DFT results

DFT (PBEsol) gives a substitutional Al impurity at the Ge site in Heusler MnCo2Ge (1 in 8) a ΔE_sub of -0.5 eV.
SevenNet-l3i5 (machine-learned potential) predicts that FeGa in No. 166 has an E_f of -0.2 eV per atom.
r2SCAN+D3(BJ) predicts that a 2D form of NdTe3 in No. 63 (1 layer) has a near-EF spin polarization of 29.67 % and a largest on-site spin moment of 2.787 Bohr magnetons.
PET-OMat-S (machine-learned potential) gives Hf2ZrSiC4 in No. 156 a shear modulus (VRH average) of 46.12 GPa, a Young's modulus E in the Hill approximation of 125.6 GPa, a single-crystal elastic constant C11 of 218.2 GPa, a single-crystal elastic constant C12 of 135.4 GPa, a single-crystal elastic constant C13 of 114.5 GPa and a single-crystal elastic constant C33 of 203.1 GPa.
hybrid DFT (HSE06) predicts that CaCuPtGe2 in No. 119 has a theoretical band-gap energy of 0.0 eV.
r2SCAN+D4 predicts that a neutral vacant Ba site in BaSrSiO4 in No. 11 (28-atom cell) has a M_tot per cell of 2 Bohr magnetons and a largest on-site spin moment of 0.453 Bohr magnetons.
DFT (PBEsol) predicts that ordered ZnSe0.125Te0.875 in No. 25 has a cell volume per atom of 27 Å^3/atom.
PET-MAD-S 1.6 (machine-learned potential) predicts that Pt8Si in No. 139 has a shear modulus (VRH average) of 23.58 GPa, a Young's modulus E in the Hill approximation of 68.32 GPa, a single-crystal elastic constant C11 of 262.7 GPa, a single-crystal elastic constant C12 of 178.9 GPa, a single-crystal elastic constant C13 of 221.1 GPa and a single-crystal elastic constant C33 of 239.8 GPa.
MVS gives the (111) surface of UIr3 in Pm-3m (4.6 Å film) a theoretical band-gap energy of 0.0 eV. Measurements on bulk UIr3 (AuCu3 type, Pm-3m) find a band gap of 0 eV (a metal, no gap).
MS-PBEl gives a substitutional Ag impurity at the Pb site in Cs2PbCrCl6 in No. 87 (1 in 4) (remark: doubtful: it includes the strain energy of another functional's geometry) a ΔE_sub of 0.7 eV.
DFT (r2SCAN) gives YPd2Si2(100) in No. 139 (6.1 Å film) a mean density of states in a window of roughly ±0.2 eV centred on EF of 0.615 states/eV per atom.
HISS gives a neutral Ca-on-Mg antisite in ordered Ba0.5Ca0.5Mg0.5Zn0.5 in No. 216 (32-atom cell) a mean density of states in a window of roughly ±0.4 eV centred on EF of 0.742 states/eV per atom.
OFR2 predicts that Sn2SiGe2 in C2/m has a mean density of states in a window of roughly ±0.2 eV centred on EF of 0.501 states/eV per atom.
DFT (r2SCAN) predicts that TaN in No. 194 has a theoretical band-gap energy of 0.0 eV. Experiment gives TaN (ε, hexagonal, P-62m) a band gap of 0 eV (a metal, no gap).
rev-vdW-DF2 predicts that a neutral vacant F site (site 1 of 2) in CsPd2F5 in No. 15 (32-atom cell, from the pure elements) (remark: doubtful: it includes the strain energy of another functional's geometry) has an E_f of 2.5 eV.
DFT (r2SCAN) predicts that SrCa3Pt in No. 221 has an E_f of -0.5 eV per atom.